1. monoclinic hafnium oxide in P2$_1$/c, no. 14, Ti$_{Hf}$-Ba$_{Hf}$ associate, charge -1, spin 1/2, about C1 symmetry, nucleus: Hf with 7 O at 1.98 to 2.31 Å, 2.23 Å from the atom with the most spin: PBEsol on HSE06 geometries (remark: this charge is never the stable one; the isotropic part lacks core polarization) isotropic hyperfine coupling constant of ¹⁷⁷Hf -14.0 MHz, dipolar ¹⁷⁷Hf hyperfine coupling constant T (A∥ = a$_{iso}$ + 2T) 0.38 MHz